First-principles data

Task: estimate the PET-MAD-S 1.6 (machine-learned potential) result for Pd₂As in No. 36 (-3.6% biaxial strain in the (001) plane, other dimensions held).
Answer: elastic strain energy 40.22 meV per atom and average in-plane normal stress (+ tensile, − compressive) -12.78 GPa

Measurements on ZrSe2 (hexagonal, P-3m1) find a density of 5.48 g/cm³.
Q: What does r²SCAN+D3(BJ) give for ZrSe2 in R3m?
A: The crystal density is 5.418 g/cm3, the average nearest-neighbor distance ⟨dNN⟩ is 2.708 Å, the lattice constant a is 3.690 Å, the unit cell dimension c is 19.43 Å and the mean distance between the zirconium site and the 6 closest atoms is 2.709 Å.

Q: What does SevenNet-0 (machine-learned potential) give for B₂CSe in No. 122?
A: The ΔEf is 0.16 eV per atom.

Task: estimate the PET-OMat-S (machine-learned potential) result for SrLaPt₂P₂ in No. 164.
Answer: bulk elastic modulus 92 GPa

Task: estimate the hybrid DFT (HSE06) result for Mg₅Pt₆Al in No. 71.
Answer: DOS within ~0.4 eV of EF 0.187 states/eV per atom

Task: estimate the DFT (r2SCAN) result for BaCdTiSe4 in P21/m.
Answer: ΔEf -1.37 eV per atom

Q: What does PET-OMat-S (machine-learned potential) give for FeCo₂Ni₂Pt in No. 38 (Amm2 order with 71% unlike pairs)?
A: The average volume per atom is 11.9 A^3/atom.

Task: estimate the DFT (r2SCAN) result for Mg5Ag6Al in Immm (on the lattice of Mg5Ag6In).
Answer: calculated band gap 0.00 eV

Q: What does hybrid DFT (HSE06) give for Zn3HgSe4 in Pmm2 (remark: doubtful)?
A: The hole effective mass (harmonic mean over directions) is 0.293 m_e.

Task: estimate the DFT (PBEsol) result for MnFe8Pt2Pd in Amm2 (+6.75% shear strain between [001] and [010]) (remark: not the ground state).
Answer: spin polarisation near the Fermi level -27.25 %, largest atomic spin magnetic moment 3.120 μ_B, elastic strain energy 0.113 meV per atom and τ 0.055 GPa

Q: What does hybrid DFT (HSE06) give for CdSr₂O₃ in No. 71?
A: The calculated band gap is 3.25 eV.

Task: estimate the SevenNet-l3i5+D3(BJ) (machine-learned potential) result for Cs₂TiI₃Cl₃ in No. 42.
Answer: ΔEf -1.70 eV per atom

Task: estimate the DFT (PBEsol) result for Co₈Ag in No. 139.
Answer: magnetization M 1.42 μ_B/atom

Q: What does SevenNet-0+D3(BJ) (machine-learned potential) give for Al₅AsSb₄ in No. 82?
A: The ΔEf is -0.16 eV per atom.

Q: What does DFT (PBEsol) give for CoRuCu10 in Pm?
A: The crystal density is 9.593 g/cm3 and the average nearest-neighbor distance ⟨dNN⟩ is 2.463 Å.

Q: What does DFT (r2SCAN) give for Hg₂Zn₂SeTe₃ in No. 115?
A: The strong optical absorption onset E_onset at 10 μm⁻¹ is 1.586 eV, the 589 nm reflectivity is 31.90 %, the n at 589 nm is 3.344, the extinction coefficient k at 589 nm is 0.879, the n at 193 nm is 1.740 and the extinction coefficient k at 193 nm is 2.144.

Q: What does DFT (r2SCAN) give for CaPbSn₂Te₄ in No. 10?
A: The average volume per atom is 33.4 A^3/atom.

Task: estimate the hybrid DFT (HSE06) result for sanmartinite (ZnWO₄) (at 20 GPa).
Answer: maximum distance from Zn to its first-shell neighbors 2.098 Å and change in cell volume -9.504 %

Task: estimate the DSH result for Rb2GeClBr5 in I4mm (+2.4% biaxial strain in the (001) plane).
Answer: calculated minimum direct energy gap 3.757 eV

Q: What does SG4 give for Ti₆CuTe₂ in No. 189?
A: The average volume per atom is 17.1 A^3/atom.

Task: estimate the DD-PBE0 result for PbCd2STe2 in Imm2 (+1.5% biaxial strain in the (001) plane, other dimensions held).
Answer: calculated minimum direct energy gap 1.809 eV

Task: estimate the r²SCAN+SOC result for Zr₄Au₄AlGa₃ in No. 215 (+3% uniaxial strain along [001]).
Answer: elastic strain energy 6.323 meV per atom and applied uniaxial stress (σ > 0 for tension) 3.272 GPa

Task: estimate the DFT (r2SCAN) result for Rh3Zn2Bi in P-3m1.
Answer: crystal density 11.72 g/cm3, average nearest-neighbor distance ⟨dNN⟩ 2.597 Å, lattice constant a 4.389 Å, unit cell dimension c 5.507 Å and mean distance between the bismuth site and the 8 closest atoms 2.721 Å

Task: estimate the DFT-LDA result for TiMnAs in No. 189 (spins parallel).
Answer: magnetization M 0.11 μ_B/atom

Q: What does optB88-vdW give for ZrSn2S4Se2 in C2/m (+3% biaxial strain in the (001) plane, other dimensions held)?
A: The calculated band gap is 0.00 eV.

Q: What does PBEsol+SOC give for U₂Fe₃Sn in No. 194 (remark: doubtful)?
A: The magnetization M is 0.36 μ_B/atom.

Task: estimate the DFT-LDA result for B3 BeTe (-2.4% uniaxial strain along [110]).
Answer: average electron effective mass 0.34 m_e

Q: What does DFT (r2SCAN) give for NbPd₂ in No. 71?
A: The DOS within ~0.2 eV of EF is 0.592 states/eV per atom and the average Fermi velocity is 5.689 10⁵ m/s.

Task: estimate the DFT (r2SCAN) result for BaAuP in I-4m2.
Answer: single-crystal elastic constant C33 127.1 GPa, single-crystal elastic constant C44 25.09 GPa, νH 0.294, polycrystalline longitudinal elastic wave velocity vl 3.608 km/s, transverse wave speed cT in a polycrystalline solid 1.950 km/s and elastic Debye temperature θD 219.3 K

Q: What does MACE-MPA-0 (machine-learned potential) give for YScSe₂O₆F₂ in No. 6 (-0.8% biaxial strain in the (010) plane)?
A: The elastic strain energy is 0.974 meV per atom and the average in-plane normal stress (+ tensile, − compressive) is -1.219 GPa.

Q: What does hybrid DFT (HSE06) give for In₅PSb₄ in No. 65 (at 3 GPa)?
A: The calculated band gap is 0.00 eV.

Task: estimate the DFT-LDA result for CsGeBiI₆ in No. 162 (remark: doubtful: it includes the strain energy of another functional's geometry).
Answer: ΔEf -0.91 eV per atom